According to r2SCAN with HSE06 band edges, Sr vacancy in Sr2Sn in Pnma (site 4c at 0.02 0.25 0.18) has a (0/-1) charge transition level above the VBM of 0.01 eV, a (0/-1) charge transition level below the CBM of 0.58 eV, a (-1/-2) charge transition level above the VBM of 0.04 eV and a (-1/-2) charge transition level below the CBM of 0.55 eV. At the HSE level, a Mn$_{Zn}$ center in Zn$_{4}$V$_{2}$O$_{9}$ in P2$_{1}$ (2a site at (0.28, 0.7, 0.39)) shows a (+3/+2) charge transition level above the VBM of 0.29 eV, a (+3/+2) charge transition level below the CBM of 3.70 eV, a (+2/+1) charge transition level above the VBM of 0.64 eV, a (+2/+1) charge transition level below the CBM of 3.35 eV, a (+1/0) charge transition level above the VBM of 1.77 eV and a (+1/0) charge transition level below the CBM of 2.22 eV.